a film of hexagonal Zr (10-11) on cubic SrZrO3 (110) was studied in r²SCAN+rVV10 (remark: this method failed a lab check: work of separation), where its interface separation energy equals 2.12 J/m^2.
Within r²SCAN+rVV10, a film of hexagonal Zr2InN (10-10) on tetragonal CuInS2 (101) (remark: this method failed a lab check: work of separation) is found to have an interface separation energy of 1.66 J/m^2.
P63/mmc PtSn(10-11) on R-3c TeO3(11-20) was studied in r²SCAN+rVV10 (remark: this method failed a lab check: work of separation), where its interface separation energy equals 2.22 J/m^2.
Within r²SCAN+rVV10, a film of cubic ZnTe (100) on orthorhombic CuSbS2 (001) is found to have an interface separation energy of 0.469 J/m^2, a smallest cross-interface atomic separation of 2.34 Å and an interface dipole barrier of 0.685 eV.